Compound & Symmetry & System & Theory & Remark & Result \\
\hline
CsMgAs (0 0 1) surface & P4/nmm, no. 129 & - & r²SCAN+rVV10 & - & semilocal ionisation energy 1.53 eV; semilocal electron affinity 0.15 eV \\
K2Ir3Ge2As & Cmcm & - & r²SCAN & - & volume 22.6 Å³ per atom \\
MgNiIr5CdB2 & Cmmm & - & r²SCAN & - & energy above competing phases 31 meV/atom; states at Fermi level 0.34 per eV per atom \\
Co₂SiP (0 0 1) surface & P2₁/m, no. 11 & no spin & r²SCAN & - & work function 5.01 eV \\
Gd₃BiO₆ & P3̄m1, no. 164 & - & r²SCAN & - & net magnetic moment 0.00 μB per atom \\
BiMg8RhSn14O40 & Pm & - & r²SCAN & - & calculated band gap 0.20 eV \\
alpha-NaAlO2 & R-3m & Sr on Na's site & a hydrogen-like model (on r²SCAN's band mass) & a hydrogen-like estimate & defect's donor level, below the conduction-band bottom 0.09 eV; defect's deepest level, from the nearer band edge 0.09 eV \\
La₂SbTe & R3̄m, no. 166 & - & DFT-LDA & - & shear modulus 32 GPa; Young's modulus 83 GPa \\